First-principles data

AlF₆NaNi (space group P4₂nm) | r2SCAN+U | mean Bader charge (Na) 0.90 e | mean Bader charge (Ni) 1.53 e | mean Bader charge (Al) 2.64 e | mean Bader charge (F) -0.84 e
Bi₂Pd₃Sr (space group C2/m) | r²SCAN | mean Bader charge (Sr) 1.41 e | mean Bader charge (Pd) -0.50 e | mean Bader charge (Bi) 0.04 e
BFMg₂O₃ (space group R3̄c) | r²SCAN | mean Bader charge (Mg) 1.76 e | mean Bader charge (B) 2.42 e | mean Bader charge (O) -1.68 e | mean Bader charge (F) -0.91 e
half-Heusler CoSbTi | r²SCAN | mean Bader charge (Ti) 1.38 e | mean Bader charge (Co) -0.94 e | mean Bader charge (Sb) -0.44 e
F₆LaRb₃ (space group C2/m) | r²SCAN | mean Bader charge (Rb) 0.91 e | mean Bader charge (La) 2.31 e | mean Bader charge (F) -0.84 e
Ag₂F₄Zn (space group Pbam) | r²SCAN | mean Bader charge (Ag) 0.76 e | mean Bader charge (Zn) 1.50 e | mean Bader charge (F) -0.76 e
In₃Sc₂Zn₃ (space group Pm) | r²SCAN | mean Bader charge (Sc) 1.41 e | mean Bader charge (Zn) -0.41 e | mean Bader charge (In) -0.53 e
LiNbO3-type MnO₃Sn | r2SCAN+U | mean Bader charge (Mn) 1.52 e | mean Bader charge (Sn) 2.57 e | mean Bader charge (O) -1.36 e
SrCd2P2 (space group P-3m1) | r²SCAN | mean Bader charge (Sr) 1.46 e | mean Bader charge (Cd) 0.56 e | mean Bader charge (P) -1.29 e
Nb2N3 (space group Pnma) | r²SCAN | mean Bader charge (Nb) 2.27 e | mean Bader charge (N) -1.51 e
AuCu₃Ti₄ (space group P4mm) | r²SCAN | mean Bader charge (Ti) 0.80 e | mean Bader charge (Cu) -0.62 e | mean Bader charge (Au) -1.35 e
GdIr₂U (space group P2₁/m) | r²SCAN | mean Bader charge (Gd) 1.54 e | mean Bader charge (U) 1.45 e | mean Bader charge (Ir) -1.49 e